Simulation summary

- GaN (wurtzite), Ca content 25% and Sn content 25% of cation sites, stress-free, one quasi-random Ga24Ca12Sn12N48 cell: r²SCAN+rVV10 Bader charge of Ga (average) 1.63 e, Bader charge of Ca (average) 1.46 e, Bader charge of Sn (average) 1.96 e, Bader charge of N (average) -1.67 e